First-principles data

| Formula | Space group | System | Method | Remark | Result |
|---|---|---|---|---|---|
| interstitial H in amorphous In-W-O with an In/W atomic ratio of 5/1 | - | simulation cell of 165 atoms, sample ID 5, Fermi level at the conduction band bottom, energies vs. ½H2 | DD-PBE0 | a learned potential made the glass; not checked against measurements | formation energy at the most stable site in charge state +1 -0.38 eV; lowest formation energy over sites at charge -1, considering only hydride configurations at -1 0.06 eV; formation energy of a hydroxyl with two nearby trapped electrons at the most stable site in charge state -1 -0.58 eV |
| CoSi2 | Fm-3m | dissolved Ir, rich limits set by the pure elements or spontaneous vacancies, ignoring other compounds | RPBE on r2SCAN geometries | not checked against measurements | equilibrium activation energy for diffusion by the interstitial mechanism, relative to its most stable site (Co-rich limit) 2.73 eV; equilibrium activation energy for diffusion by the interstitial mechanism, relative to its most stable site (Si-rich limit) 3.31 eV |
| α-cristobalite SiO2(101) surface with 4.9 single silanol groups/nm² | - | reaction O-GaMe2* + N2O → O-GaMe(OMe)* + N2 (oxidant's insertion; following O-H* + GaMe3 → O-GaMe2* + CH4; the grafted Ga is bonded to one O and one OH of the surface), in-plane supercell area of 1.63 nm² | r2SCAN+rVV10 | - | outward dipole of the supercell after the reaction and removal of any gaseous by-product, minus that of the pre-reaction surface 0.15 e Å |
| Ga_Ta in a-Ta50Si20N30 | - | averaged over the different sites | DFT (r2SCAN) | not checked against measurements; a learned potential made the glass | substitution energy with bulk Ga and bulk Ta as reference states 1.65 eV |
| amorphous oxide of In and Zn in the atomic ratio 2:1 | - | O atom (neighbours Zn at 1.91 Å (which has 4 O), In at 2.09 Å (6 O), In at 2.18 Å (6 O), In at 2.64 Å (5 O)), defect-free, melt-quenched sample 6, broadened by 1 eV, energy scale aligned to the experimental peak of ZnO | r2SCAN with a full core hole | such values missed their lab check; a learned potential made the glass | O K-edge XANES onset energy at σ = 0.25 Mb 531.70 eV; O K-edge XAS centroid (528–548 eV) 538.02 eV; energy of the 1st of 3 peaks in the oxygen K-edge X-ray absorption spectrum 534.4 eV; energy of the 2nd of 3 maxima in the oxygen K-edge X-ray absorption spectrum 536.0 eV; O K-edge absorption peak energy (3rd of 3 peaks) 539.3 eV |
| AlEt3 adsorbed on fluorinated rutile TiO2(110), with 5.2 terminal F and 5.2 bridging F per nm² | - | coverage 0.87 per nm², reacted: split into AlC2H5 (on F and O) and C4H10 (unbound), 2 Al-C bonds opened and 1 C-C bond formed | rev-vdW-DF2//r2SCAN+rVV10 | not checked against measurements; depends on the slab's thickness; counts from the monomer, though the vapour can be largely dimers; the surface is metastable, as it has a lower form; other products may be lower | reactive chemisorption energy, gas-phase reference (negative = exothermic) -5.01 eV |
| N-vacancy defect near the interface of an amorphous Al2O3 film on amorphous Si3N4 | - | 3-coordinated site (all Si) in amorphous Si3N4, 1.8 Å away from interface 2 | hybrid DFT (HSE06) | one site in one model; a metastable level; this method missed its lab check | trap energy ET − EV for the +3/+2 transition, with respect to the a-Si3N4 valence band 1.31 eV; energy from the +3/+2 transition level up to the amorphous Si3N4 CBM 3.13 eV; trap energy ET − EV for the +3/+2 transition, with respect to the a-Al2O3 valence band 3.45 eV; energy from the +3/+2 transition level up to the amorphous Al2O3 CBM 1.99 eV |
| ZrCl4 adsorbed on the bare a-Al2O3 surface (a = amorphous) | - | coverage 0.90 × 10¹⁴ cm⁻², molecular state | r2SCAN+rVV10 | one small patch, and a learned potential made the glass; at best metastable, as a reacted form is lower in r2SCAN+rVV10 | shortest Cl_ads–Al_surf bond distance 2.25 angstrom; shortest Zr_ads–O_surf bond distance 2.15 angstrom; largest change in Zr-Cl bond length on adsorption 0.279 angstrom |